Within ωB97M-V with measured sublimation enthalpies, the reaction Zn(C2H5)2(g) + 1/2 [RhCl(CO)2]2(g) → Rh(s) + Zn(C2H5)Cl(g) + 1/2 C2H4(g) + 1/2 C2H6(g) + 2 CO(g) (remark: this method missed its lab check) is found to have a reaction enthalpy at 298 K of -0.44 eV. the product complex of the gas-phase protolysis ReF6 + CH3CH(CH3)OH → Re(CH3CH(CH3)O)F5 + HF (doublet) was studied in ωB97X-D3(BJ), where its Re-F distance (bond that the reaction breaks) equals 3.80 Å, its Re-F Mayer bond order (bond that the reaction breaks) equals 0.03, its H-O distance (bond that the reaction breaks) equals 2.85 Å, its H-O Mayer bond order (bond that the reaction breaks) equals 0.00, its Re-O distance (bond that the reaction forms) equals 1.75 Å and its Re-O Mayer bond order (bond that the reaction forms) equals 1.49. H loss from adsorbed NH₃ to give NH₂* and H* on Ir(111) after preadsorption of 1.9 C5H5 per nm² (simulation cell of 1.61 nm² in the surface plane) was studied in harmonic transition-state theory on r2SCAN+rVV10//rev-vdW-DF2 (remark: the same calculation in rev-vdW-DF2 missed its lab check on clean surfaces' barriers; the layer has a lower arrangement that the search missed; any barrier to entering the layer is left out), where its log10 of the reaction probability per collision from the gas (300 °C, if the layer doesn't block it) equals -3.0. Within r2SCAN+rVV10 on rescaled rev-vdW-DF2 geometries, upward diffusion of subsurface fluorine at the Si/Ti-terminated (210) facet of TiSi (axes b < c < a, 1.0 F atoms/nm², from its most stable site up to 2.15 Å deep to that on the surface) (remark: not checked against measurements; a host atom moved far off its site) is found to have an overall barrier (without zero-point energy) of 0.39 eV. adsorbed Al(CH₃)₃ on θ-CuAl₂(101) with mixed Al/Cu termination was studied in rev-vdW-DF2 (remark: some starts fell apart, so it may be short-lived), where its shortest bond from adsorbate Al to surface Cu equals 2.46 Å, its shortest bond from adsorbate Al to surface Al equals 2.82 Å, its shortest bond from adsorbate C to surface Al equals 2.08 Å and its longest Al-C bond length within the adsorbate equals 2.39 Å. Within rev-vdW-DF2//r2SCAN+rVV10, the etch reaction SrF2(s) + 2 NH3(g) → SrF2(NH3)2(g) of bulk solid SrF₂ [Fm-3m] (remark: only r2SCAN+rVV10 has a lab check's verdict) is found to have an overall reaction energy per atom removed of 2.63 eV. BuSH adsorbed on bare monoclinic ZrO2(-111) (coverage 0.75 × 10¹⁴ cm⁻², molecular state) was studied in r2SCAN+rVV10 (remark: at best metastable, as a reacted form is lower in r2SCAN+rVV10), where its deformation energy of the surface equals 0.16 eV, its deformation energy of the adsorbate equals 0.06 eV, its interaction energy of the deformed adsorbate and surface equals -1.48 eV and its nonlocal dispersion term of the adsorption energy equals -0.44 eV. A C atom (bonded to 3 H and C; one of 2 alike) of intact adsorbed iPrOH on bare Al(111) slab (adsorbed at an areal density of 0.91/nm²) was studied in r2SCAN ΔSCF on r2SCAN+rVV10 geometries (remark: not checked against measurements), where its initial-state part of the C 1s shift (relative to C bonded to 3 H and C in gaseous iPrOH, a mean over 2 such atoms, after adding the adsorbate-free surface's work function) equals 1.32 eV. Within r2SCAN-D4/SMD//B3LYP-D4, Ge–O bond cleavage in Ge(SiH₃)₃-OH (a cluster model of SiGe) by H₃PO₄ in aqueous solution (reactants plus 3 explicit H2O, etchant conc. 1 M, direct non-adduct route) (remark: this method missed its lab check) is found to have a Gibbs energy barrier at 25 °C (largest rise from the reactants or any minimum reached first) of 46.8 kJ/mol and a log10 of the Eyring rate per bond in s⁻¹ (25 °C, 1 mol/L of etchant) of 4.6. Within RPBE//r2SCAN+rVV10, the reaction NH2(surface) + 1/2 Br2(g) → Br(surface) + 1/2 N2(g) + H2(g) on GaN(10-10), with one NH2 on each top Ga and one H on each top N, after replacing 4.1 NH2 per nm² by Br (0.99 nm² cell) (remark: not checked against measurements) is found to have a mean reaction energy (from zero up to this coverage) of -0.64 eV. Those unreacted Si-H bonds that were held in place (9 per cell) around the step B2H6(g) → BH3* + BH3(g) (at two bonded surface atoms (bare Ge and bare Ge)) on otherwise H-saturated Si(110) surface (lateral cell size 1.3 nm²) was studied in finite-field PBEsol (remark: not checked against measurements; the product may have lower forms; each bond is taken as a local mode), where its summed infrared intensity of their stretches (after the step, field normal to the surface) equals 54 km/mol. a single F adatom on bare InAs(110) was studied in HSE06+D3(BJ)//r2SCAN+rVV10 (remark: not checked against measurements), where its adsorption energy from the free atom (negative if bound) equals -3.201 eV. Within HSE06 on r2SCAN geometries, an O atom (bonded to 2 In and 2 Zn; 3.46 Å from the defect) at an O vacancy (charge +2; the missing O was bonded to 2 In and 1 Ga; nearest metals In at 1.4 Å, In at 2.5 Å, Zn at 2.9 Å, Ga at 3.0 Å and Zn at 3.3 Å) in amorphous phase of In-Ga-Zn-O with 5:1:3 cation stoichiometry (remark: such values missed their lab check; a learned potential made the glass; includes a lasting rearrangement of the glass) is found to have a quadrupole coupling C_Q of ¹⁷O of -2.92 MHz. gaseous MoOS (name: oxosulfidomolybdenum) was studied in binary-encounter-Bethe (BEB) theory on G0W0 levels//ωB97X-D3(BJ) (remark: not checked against measurements), where its electron-impact ionization rate coefficient (Maxwellian electrons, kT = 2 eV) equals 6.2e-16 m³/s, its electron-impact ionization rate coefficient (Maxwellian electrons, kT = 3 eV) equals 4.1e-15 m³/s, its electron-impact ionization rate coefficient (Maxwellian electrons, kT = 5 eV) equals 2.2e-14 m³/s and its electron-impact ionization rate coefficient (Maxwellian electrons, kT = 10 eV) equals 9.5e-14 m³/s. Within RPBE, B diffusion along the (11-23)[1-100] symmetric tilt grain boundary in hcp Ru (remark: the same calculation in r2SCAN missed its lab check) is found to have a segregation energy from its most stable site in bulk Ru (negative if bound) of -1.93 eV. The Naᵢ defect in zinc-blende ZnS was studied in DFT-HSE06 (remark: a lower state may be missing; this method missed its lab check), where its highest stable charge equals 1 e and its lowest stable charge equals 0.00 e.